[r2SCAN meta-GGA] β-silicon nitride, point defect Si_i, charge +2, C1 symmetry, atom: the defect's Si, with 4 N as neighbours: highest single-atom vibrational wavenumber with all other atoms frozen = 312 cm⁻¹, Einstein-oscillator wavenumber ν̃_E for one atom vibrating along its second-stiffest axis in an otherwise rigid lattice = 263 cm⁻¹, single-atom vibrational frequency in the softest direction with all other atoms frozen = 141 cm⁻¹
[PBEsol on HSE06 geometries] IGZO in P2/m, nearest-neighbor H_i–V_Ga pair, Ga and Zn ordered in rows, charge -1, spin 1/2, about C1 symmetry, nucleus: O with 2 Ga at 1.89 to 2.18 Å and 2 Zn at 1.98 to 1.99 Å, 2.55 Å from the atom with the most spin (remark: this charge is never the stable one; the sign means little, as η is near 1): ¹⁷O quadrupole coupling constant = 3.00 MHz
[HSE06 hybrid DFT] V_S–Cl_S vacancy–substitution complex, coplanar, in isolated monolayer 2H-MoS2 (remark: a lower bound, as the guest's own compounds aren't counted; not checked against measurements): formation energy in charge state 0, Mo-rich conditions, with Cl in equilibrium with Cl2 gas = 0.71 eV, formation energy in charge state 0, S-rich conditions, with Cl in equilibrium with Cl2 gas = 3.63 eV
[transition-state theory on r²SCAN-D4//PBE0-D3(BJ)] gas-phase reaction ZnEtCl → ZnHCl + C2H4 (remark: not checked against measurements): log10 of the HPL rate constant k∞ in s⁻¹ at 200 °C = -10.0, log10 of the HPL rate constant k∞ in s⁻¹ at 300 °C = -5.9, log10 of the HPL rate constant k∞ in s⁻¹ at 400 °C = -3.1
[HSE06 on r²SCAN geometries] amorphous In-Ga-Zn oxide (In:Ga:Zn = 3:1:1), O atom (bonded to 3 In and 1 Zn; 2.90 Å from the defect) at an O vacancy holding one H (charge -1; as H on metal; the missing O was bonded to 2 In and 2 Zn; nearest metals Ga at 1.6 Å, In at 1.6 Å, Zn at 2.1 Å, Ga at 3.2 Å and Zn at 3.4 Å) (remark: such values missed their lab check; a learned potential made the glass; it may ionize in a larger cell; metals trap two of the electrons, and in HSE06 such forms are almost never as stable as charge +1): ¹⁷O QCC (C_Q) = -2.52 MHz
[r²SCAN+rVV10] (benzene)(1,3-cyclohexadiene)ruthenium adsorbed on Ru(0001), with a quarter layer of O in hcp hollows (2×2), coverage 0.99 per nm², intact: surface deformation energy = 0.04 eV, E_def(adsorbate) = 0.39 eV, interaction energy between the distorted adsorbate and distorted surface = -1.81 eV, dispersion component of the adsorption energy from the nonlocal correlation functional = -0.85 eV
[ωB97M-V//ωB97X-D3(BJ)] gas-phase dissociative ionization e⁻ + SnH2(OMe)2 → SnH(OMe)2⁺ + H + 2 e⁻ (remark: not checked against measurements): E_th (thermochemical, 0 K) = 10.43 eV
[DFT (PBEsol)] polar orthorhombic (Pca2_1) HfO2, Gd on 6.25% of cation sites, Si on 3.12% of cation sites, compensating O vacancies on 1.56% of O sites, stress-free, one quasi-random Hf29Gd2SiO63 cell, uniform polarization reversal through the tetragonal structure (remark: the same calculation in r2SCAN+rVV10 missed its lab check; real films switch at far lower fields): intrinsic coercive field from the maximum slope of the switching path, forward = 10.2 MV/cm, intrinsic switching field from the maximum slope of the energy path, backward = 8.2 MV/cm
[r²SCAN+rVV10] bare TiN(100), inhibitor layer of butylsilane (bound by SiH3(nBu) → SiC4H11* + ½ H2), 1.78 nm² cell (remark: this method missed its lab check on layers' densities and losses): reaction energy per newly adsorbed molecule as the surface density rises from 0 to 0.6 molecules/nm² = -0.76 eV, reaction energy per newly adsorbed molecule as the surface density rises from 0.6 to 1.1 molecules/nm² = -0.89 eV, reaction energy per newly adsorbed molecule as the surface density rises from 1.1 to 1.7 molecules/nm² = -0.94 eV, reaction energy per newly adsorbed molecule as the surface density rises from 1.7 to 2.2 molecules/nm² = -0.83 eV
[r²SCAN-D4//PBE0-D3(BJ)] gas-phase reaction ZrMe(NMe2)3 → Zr(NMe2)3 + Me (remark: not checked against measurements): bond dissociation enthalpy (BDE) at 298 K = 284.3 kJ/mol
[DFT-LDA] polar orthorhombic (Pca21) HfO2 with Si on 6.25% of the cation sites, with the dopants filling adjacent cation planes in turn, normal to the polar phase's b axis, stress-free, Hf30Si2O64 cell, uniform polarization reversal through the tetragonal structure (remark: not checked against measurements): activation barrier for ferroelectric switching = 8.2 meV per formula unit, energy of the switched state referenced to the as-built state, dopants staying on the same sites = 0.6 meV per formula unit, P_s along c (ΔP/2) = 46.3 μC/cm²
[binary-encounter-Bethe (BEB) theory on Hartree-Fock orbitals with an ωB97M-V threshold] gaseous Si(SiH3)Cl, name: chloro(silyl)silicon (remark: not checked against measurements): Maxwellian electron-impact ionization rate coefficient at T_e = 2 eV = 5.6e-16 m³/s, Maxwellian electron-impact ionization rate coefficient at T_e = 3 eV = 3.7e-15 m³/s, Maxwellian electron-impact ionization rate coefficient at T_e = 5 eV = 2e-14 m³/s, Maxwellian electron-impact ionization rate coefficient at T_e = 10 eV = 9.3e-14 m³/s
[r2SCAN meta-GGA] molecular O2 interstitial defect in amorphous GaZnO (Ga/Zn = 2/1), charge -2, as a peroxide ion, with O bonded to Ga at 1.93 Å, Zn at 2.02 Å, and O bonded to Ga at 2.05 Å, Zn at 2.06 Å (remark: a learned potential made the glass): internuclear separation of the bonded O–O pair = 1.471 angstrom, harmonic frequency of the defect's highest localized mode with the host clamped = 890 cm⁻¹, average Bader effective charge of the O in question = -0.71 e
[r²SCAN+rVV10 on rescaled rev-vdW-DF2 geometries] IrSi(011) slab with one S atom substituted at the Ir site 3.5 Å below its Si-terminated surface, axes b < a < c (remark: the same calculation in rev-vdW-DF2 missed its lab check on pure metals; a whole plane shifted sideways, so it may depend on the slab's size): incorporation energy of S in place of Ir (vs. gaseous H2S less H2 for S, crystalline Ir for the removed atom) = 2.32 eV
[r²SCAN+rVV10 with HSE06 band edges] cadmoselite (cadmium selenide), point defect Sn_Se (remark: a further charge may be stable): most positive stable charge state = 4 e, lower limit of the stable charge states = -1 e
[HSE06 on r²SCAN+rVV10 geometries] layered hexagonal Al0.75Sc0.25N doped with 12.5 cat% Y, held flat, stress-free, one quasi-random Al30Sc12Y6N48 cell (remark: not checked against measurements): energy referenced to the wurtzite polymorph = 111.6 meV per formula unit
[harmonic transition-state theory on optB88-vdW//rev-vdW-DF2] the reaction CH2CCCCH2* → CH2CC* + CH2C* on Sc/Si-terminated ScSi(010) (axes c < a < b) (remark: the same calculation in rev-vdW-DF2 missed its lab check on barriers): log10(k_f/s⁻¹) at 200 °C = -0.6, log10(k_f/s⁻¹) at 300 °C = 1.8, log10(k_f/s⁻¹) at 400 °C = 3.4, log10(k_rev/s⁻¹) at 300 °C, per site at unit coverages = 3.7, log10 of the probability of reaction per surface impingement from the gas at 300 °C = 0.0
[r²SCAN+rVV10] pristine W(110), (cyclopentadienyl)tris(dimethylamido)hafnium adsorbed on a full inhibitor layer of 2,2,6,6-tetramethyl-3,5-heptanedione (enol) (bound by Hthd → C11H19O2* + ½ H2; 1.3 per nm²), less one molecule per cell,, 1.48 nm² cell: shortest adsorbate–surface N–W distance (N of the adsorbate, W of the surface) = 2.27 angstrom, shortest adsorbate–surface Hf–W distance (Hf of the adsorbate, W of the surface) = 3.01 angstrom, height of the precursor's Hf relative to the undisturbed layer's topmost non-H atom = -1.6 angstrom, net Bader charge of the adsorbed molecule = -0.41 e
[ωB97M-V//ωB97X-D3(BJ)] reaction W(CO)5(N2)(g) + e⁻ → W(CO)4(N2)⁺(g) + CO(g) + 2e⁻ (remark: not checked against measurements; far from the other functionals): E_th (thermochemical, 0 K) = 9.53 eV
[DD-PBE0 on HSE06 geometries] w-aluminum nitride, point defect C_N, charge 0, spin 1/2, about Cs symmetry: spin population summed over all Al atoms = 0.14 electrons, spin population summed over all C atoms = 0.61 electrons, spin population summed over all N atoms = 0.24 electrons
[optB88-vdW//rev-vdW-DF2] NH3(ad) → NH2(ad) + H(ad) on Cp/Rh(111) (Cp precoverage 1.9 × 10¹⁴ cm⁻²), 1.57 nm² cell (remark: the same calculation in rev-vdW-DF2 missed its lab check on clean surfaces' barriers): barrier height from the adsorbed reactant to the transition state = 1.31 eV, reverse barrier referenced to the products adsorbed separately = 1.17 eV, TS energy vs. gas-phase reactant = 0.41 eV
[LAK on r²SCAN geometries] a-InGaZnO (In:Ga:Zn = 1:1:2), O atom (bonded to 1 In, 1 Ga and 1 Zn; to 2 In and 1 Zn without the defect; 3.98 Å from the defect) at an O vacancy (charge 0; the missing O was bonded to 2 In and 1 Ga; nearest metals In at 2.0 Å, In at 2.4 Å, Ga at 2.6 Å, Zn at 3.1 Å and In at 3.8 Å) (remark: such values missed their lab check; a learned potential made the glass): ¹⁷O QCC (C_Q) = 4.29 MHz
[r²SCAN+rVV10] one Bi atom on free-standing graphene with a six-atom hole (one ring) whose 6 rim atoms are replaced by N, where it lands, in a periodic sheet of 66 atoms: WF, atom side = 4.08 eV
[r2SCAN meta-GGA] m-zirconium dioxide, indium diffusing interstitially, path: the lowest for long-range travel within one plane, charge +1 (remark: a rival form or path lies close; not checked against measurements): migration volume ΔV_m = ∂E_m/∂P = 4.6 Å³, dE_m/dε for in-plane biaxial strain, (001) plane (ε > 0 in tension) = 63 meV/%, dE_m/dε (uniaxial stress ∥ [100], tensile ε > 0) = 47 meV/%
[scalar-relativistic r²SCAN] isolated neutral Tc–Cd diatomic system, lowest electronic state found, the interaction energy over the bare nuclei's repulsion (remark: not checked against measurements; r2SCAN's free Tc atom has a configuration that isn't the lowest in CCSD(T)): screening function at an interatomic distance of 1.1 Å = 0.00525, screening function at an interatomic distance of 1.2 Å = 0.00380, screening function at an interatomic distance of 1.3 Å = 0.00276, screening function at an interatomic distance of 1.4 Å = 0.00201, screening function at an interatomic distance of 1.5 Å = 0.00147, screening function at an interatomic distance of 1.6 Å = 0.00105
[ωB97X-D3(BJ)] gaseous CrO2Cl(NH2)⁺, doublet, cation of: amidochlorodioxochromium: O–Cr–O angle = 110 °
[RPBE on r²SCAN geometries] Zr in P63/mmc, Sb on Zr's site at the I2 stacking fault on (0001) (remark: not checked against measurements): segregation energy at the site closest to the fault plane (negative = bound) = -0.385 eV
[PBE0-D3(BJ)] gas-phase reaction Ir(allyl)(C2H4)2 → Ir(allyl)(C2H4) + C2H4 (remark: not checked against measurements): bond dissociation enthalpy (BDE) at 298 K = 160.9 kJ/mol, reaction entropy at 298 K and 1 bar = 176 J/(mol K)
[r²SCAN on r²SCAN+rVV10 geometries] gaseous bis(acetylacetonato)nickel (Ni(acac)2), O atom (bonded to C and Ni; one of 4 alike), isolated molecule: ground-state partial charge on O from Bader analysis = -1.12 e, Q_Bader of O (final state, incl. core-hole charge) = -0.70 e
[transition-state theory on optB88-vdW//r²SCAN+rVV10] pristine Cu(111), reaction Ru(tmm)(CO)3 → Ru(CO)3* + tmm* (Ru(tmm)(CO)3 = tricarbonyl(trimethylenemethane)ruthenium) at a full inhibitor layer of CF3COOH (bound by CF3COOH → C2O2F3* + ½ H2; 6.1 per nm²), 1.48 nm² cell, gas at 10 Pa (remark: not checked against measurements; a surface atom is drawn up, over an unknown barrier; from a constrained structure, not a true saddle; the final products' energy is unknown; with estimated vibrations): lg(r_net / s⁻¹) per site, competing pathways excluded, T = 150 °C = -32.0, lg(r_net / s⁻¹) per site, competing pathways excluded, T = 250 °C = -26.0, lg(r_net / s⁻¹) per site, competing pathways excluded, T = 350 °C = -21.8
[optB88-vdW//rev-vdW-DF2] reaction CHNH* → HCN* + H* on Si-terminated ZrSi2(021) (axes c < a < b) (remark: the same calculation in rev-vdW-DF2 missed its lab check): barrier height from the adsorbed reactant to the transition state = 1.22 eV
[DD-RSH-CAM] hexagonal lanthana, point defect Hf_La (remark: this charge state isn't settled): d_min(Hf–O), q = +1 = 2.13 angstrom, off-center displacement of Hf (charge state +1) = 0.23 angstrom, d_min(Hf–O), q = -1 = 2.03 angstrom, off-center displacement of Hf (charge state -1) = 0.70 angstrom